* MgBeSnPbP4 (space group Ama2): r²SCAN enthalpy of formation -0.20 eV/atom
* Al5NAs2Sb2 (space group R3m): r²SCAN enthalpy of formation -0.29 eV/atom
* Li7Cu (space group Cmmm), with the lattice vectors of Ag7Cu: HSE calculated band gap 0.00 eV
* PbGe9 (space group I-4m2), -0.5% biaxial strain in the (100) plane: optPBE-vdW density of electronic states g(E) within roughly 0.2 eV on either side of the Fermi level 0.075 states/eV per atom